* F4 K2 Mg1 (#139): LDA (remark: doubtful: it includes the strain energy of another functional's geometry) enthalpy of formation -3.4 eV per atom
* Al5 As2 Ga1 N4 (#156): GGA-PBE enthalpy of formation -0.6 eV per atom
* B7 N8 Sc1 (#38): rev-vdW-DF2 enthalpy of formation -1.0 eV per atom
* rock salt MgO: RPBE enthalpy of formation -2.7 eV per atom [observed: formation enthalpy -3.118 eV/atom (NaCl type, 298 K)]
* Al2 Bi3 Ga4 P3 (#115): LDA enthalpy of formation -0.1 eV per atom
* Hf1 O4 Zr1 (#166): GGA-PBE enthalpy of formation -3.4 eV per atom
* Fe3 Ni1 Pt1 Ru1 (#99): SevenNet-l3i5 (machine-learned potential) (remark: not the ground state) enthalpy of formation -0.1 eV per atom
* SrCaHf2O6 (Amm2): GGA-PBEsol enthalpy of formation -3.4 eV per atom
* In6 Se7 (#11): PET-MAD-S 1.6 (machine-learned potential) enthalpy of formation -0.6 eV per atom
* Fe1 Mn1 O6 Sb2 (#146): SCAN (remark: not the ground state; doubtful: it includes the strain energy of another functional's geometry) enthalpy of formation -1.5 eV per atom
* Ca1 O4 Se1 (#180): LDA enthalpy of formation -1.8 eV per atom [observed: Ca1 O4 Se1 (phase not stated): formation enthalpy -265.25 kcal/mol (298 K)]
* As3 Bi1 In12 P6 Sb2 (#1): GGA-PBEsol enthalpy of formation -0.1 eV per atom
* Hf1 Si4 Ta1 V2 (#47): RPBE (remark: doubtful: it includes the strain energy of another functional's geometry) enthalpy of formation -0.3 eV per atom
* SnGe9 (Imm2): r²SCAN (remark: doubtful: it includes the strain energy of another functional's geometry) enthalpy of formation 0.0 eV per atom
* NbWO4 (Cmmm): GGA-PBE enthalpy of formation -2.2 eV per atom
* Pd3Au2CuSn2 (Pmm2): r²SCAN (remark: doubtful: it includes the strain energy of another functional's geometry) enthalpy of formation -0.2 eV per atom